{"compound": "Al₅Cu₃Y₂", "space_group": "Ibam", "method": "r2SCAN meta-GGA", "elongation of the equilibrium morphology": 1.08, "flatness of the Wulff construction": 1.01, "percentage of total facet area from the dominant form in the equilibrium morphology [%]": 26, "Wulff-shape surface energy Σγ_hkl A_hkl/ΣA_hkl [J/m²]": 1.484, "formation energy E_f of 5 nm NPs [eV per atom]": -0.274, "sphericity of the Wulff shape": 0.96}